Calculated properties

r2SCAN+rVV10 run on Ta adatom on Nb(100) finished: shortest distance to an Nb atom at the transition state of the lowest-barrier hop = 2.56 Å, Δz from the clean surface's topmost atom, at the saddle point of the hop with the lowest activation energy = 1.30 Å, net Bader charge at the saddle point of the lowest-energy hopping path = -0.45 e, absolute Hirshfeld spin moment of the adatom at the saddle point of the easiest hop = 0.00 μ_B